| Compound | Symmetry | Functional | Result |
|---|---|---|---|
| monoclinic WO2(SeO3) | Cc | r²SCAN | bulk over shear modulus 1.53; longitudinal sound speed 4.00 km/s; transverse sound speed 2.37 km/s; mean sound speed 2.62 km/s; Debye temperature 324 K; minimum lattice thermal conductivity 0.84 W/(m K) |
| rhombohedral LaMg8Sb6 | R-3 | r2SCAN+rVV10 | mean Bader basin volume (La) 24.1 Å³; mean Bader basin volume (Mg) 8.0 Å³; mean Bader basin volume (Sb) 53.5 Å³ |